Computed values

At the B3LYP-D4/C-PCM level, the transition state in the aqueous cleavage of the Si-O bond of Si(CH3)2-O in the ring Si(CH3)2O(SiH2O)3 (a cluster model of a low-k organosilicate) by water (helped by H3PO4) (3 further explicit waters, etchant at 1 mol/L, direct path with no adduct; at this point: Si-O forms, Si-O breaks and 2 H transfers) shows a Si-O distance (bond to the leaving group) of 1.944 Å, a magnitude of the imaginary frequency of 391 cm-1, a Si-O distance (forming bond) of 1.955 Å and an angle between the forming bond and the bond to the leaving group of 174 degrees.
According to B3LYP-D4/C-PCM, the third intermediate in the aqueous cleavage of the Si-O bond of SiF3-OHf(OH)3 (a cluster model of a silicate of Hf) by HF (3 further explicit waters, etchant at 1 mol/L, associative path; at this point: adduct) has a Si-O distance (bond to the leaving group) of 1.799 Å.
At the B3LYP-D4/C-PCM level, the first transition state (TS1) in the aqueous reaction of H2O with Si(OSiH$_{3}$)$_{2}$(OH)-OH (SiO$_{2}$ model cluster, Si-O bond cleavage) (3 further explicit waters, in pure water, associative path; at this point: Si-O forms) shows a Si-O distance (bond to the leaving group) of 1.646 Å, a magnitude of the imaginary frequency of 119 cm-1, a Si-O distance (forming bond) of 2.272 Å and an angle between the forming bond and the bond to the leaving group of 81 degrees.
According to B3LYP-D4/C-PCM, the first intermediate in the aqueous cleavage of the Si-O bond of Si(OSiH3)(OH)2-OH (a cluster model of SiO2) by two HF (3 further explicit waters, etchant at 1 mol/L, its parts already together, associative path; at this point: adduct) has a Si-O distance (bond to the leaving group) of 1.693 Å, a Si-F distance (new bond) of 1.702 Å and an angle between the new bond and the bond to the leaving group of 88 degrees.
At the B3LYP-D4/C-PCM level, the first transition state in the aqueous cleavage of the Si-O bond of Si(OH)3-OSn(OH)3 (a cluster model of a silicate of Sn) by OH⁻ (3 further explicit waters, etchant at 1 mol/L, associative path; at this point: Si-O forms and H transfer) shows a Si-O distance (bond to the leaving group) of 1.727 Å, a magnitude of the imaginary frequency of 554 cm-1, a Si-O distance (forming bond) of 1.896 Å and an angle between the forming bond and the bond to the leaving group of 83 degrees.
According to B3LYP-D4/C-PCM, TS3 of F⁻ attack on the Si-O bond of the SiF$_{3}$-OSiH$_{3}$ cluster model of SiO$_{2}$ in aqueous solution (1 further explicit water, etchant at 1 mol/L, associative path; at this point: H transfer) has a Si-O distance (bond to the leaving group) of 1.931 Å and a magnitude of the imaginary frequency of 1196 cm-1.
At the B3LYP-D4/C-PCM level, the second intermediate of the Si(OSiH$_{3}$)(OH)$_{2}$–OSiH$_{3}$ cluster (modelling SiO$_{2}$) during hydrolytic cleavage of its Si–O bond in water (2 further explicit waters, in pure water, associative path; at this point: adduct) shows a Si-O distance (bond to the leaving group) of 1.776 Å.
According to B3LYP-D4/C-PCM, the second transition state in the aqueous cleavage of the Si-O bond of Si(CH3)(OH)2-OSi(OH)3 (a cluster model of a low-k organosilicate) by two HF (3 further explicit waters, etchant at 1 mol/L, its parts already together, associative path; at this point: Si-O breaks and 2 H transfers) has a Si-O distance (bond to the leaving group) of 1.901 Å and a magnitude of the imaginary frequency of 521 cm-1.
At the B3LYP-D4/C-PCM level, the first intermediate in the aqueous cleavage of the Si-O bond of SiF3-OSiH3 (a cluster model of SiO2) by F⁻ (4 further explicit waters, etchant at 1 mol/L, associative path; at this point: adduct) shows a Si-O distance (bond to the leaving group) of 1.658 Å.
According to B3LYP-D4/C-PCM, Int-1 of the acidic (H$_{3}$O⁺) hydrolysis of Si–O in the SiO$_{2}$ model cluster Si(OH)$_{3}$–OSiH$_{3}$ (aqueous) (4 further explicit waters, etchant at 1 mol/L, associative path; at this point: adduct) has a Si-O distance (bond to the leaving group) of 1.702 Å.
At the B3LYP-D4/C-PCM level, the second reaction intermediate of Si-O bond breaking in the wet etching of SiO$_{2}$ by aqueous OH⁻ (cluster model SiF$_{3}$-OSi(OH)$_{3}$) (4 further explicit waters, etchant at 1 mol/L, associative path; at this point: adduct) shows a Si-O distance (bond to the leaving group) of 1.643 Å.
According to B3LYP-D4/C-PCM, the first transition state in the aqueous cleavage of the Si-O bond of SiH(CH3)2-OSiH3 (a cluster model of a silylated oxide or low-k film) by acid hydrolysis with H3O⁺ (3 further explicit waters, etchant at 1 mol/L, associative path; at this point: Si-O forms and 2 H transfers) has a Si-O distance (bond to the leaving group) of 1.860 Å, a magnitude of the imaginary frequency of 300 cm-1, a Si-O distance (forming bond) of 2.219 Å and an angle between the forming bond and the bond to the leaving group of 167 degrees.
According to B3LYP-D4/C-PCM, the aqueous H$_{3}$PO$_{4}$-assisted hydrolysis intermediate for Si-O bond scission in the SiO$_{2}$ model cluster Si(OH)$_{3}$-OSi(OH)$_{2}$F (3 further explicit waters, etchant at 1 mol/L, associative path; at this point: adduct) has a Si-O distance (bond to the leaving group) of 1.657 Å.
At the B3LYP-D4/C-PCM level, the second reaction intermediate (IM2) in the aqueous-phase Si–O scission of the SiO$_{2}$ model cluster Si(OH)$_{3}$-OSi(OSiH$_{3}$)$_{3}$ by H$_{3}$PO$_{4}$ (3 further explicit waters, etchant at 1 mol/L, associative path; at this point: adduct) shows a Si-O distance (bond to the leaving group) of 1.975 Å.
At the B3LYP-D4/C-PCM level, TS1 for Si–O cleavage by H$_{3}$PO$_{4}$ in the SiO$_{2}$ cluster model SiF$_{3}$-OSiF$_{3}$ in aqueous solution (3 further explicit waters, etchant at 1 mol/L, associative path; at this point: Si-O forms and H transfer) shows a Si-O distance (bond to the leaving group) of 1.621 Å, a magnitude of the imaginary frequency of 132 cm-1, a Si-O distance (forming bond) of 2.317 Å and an angle between the forming bond and the bond to the leaving group of 78 degrees.
At the ωB97X-D3(BJ) level, the protolytic elimination of HBr from SiBr$_{3}$OH + H$_{2}$O to form SiBr$_{2}$(OH)$_{2}$ in the gas phase shows a Si-O distance (new bond in the first product) of 1.62 Å, a Si-O Mayer bond order (new bond in the first product) of 1.33, a Hirshfeld charge on the Si in the first product of 0.43 e, a H-Br distance (new bond in the second product) of 1.42 Å and a H-Br Mayer bond order (new bond in the second product) of 0.99.